Crystal	System	Theory	Remark	Dopant or impurity segregation energy, bulk Mo substitutional site as zero (negative if trapped) [eV]
Zr at the Σ5 (310)[001] symmetric tilt grain boundary in bcc Mo	substituting on the most open Mo site, one solute atom per 0.78 nm²	r2SCAN	this method missed its lab check	-0.47